Computed values

| compound | space group | system | method | computed Eg [eV] |
|---|---|---|---|---|
| Ca2Zr3O8 | C2/m | start: r²SCAN | GW (G₀W₀@r2SCAN) | 6.15 |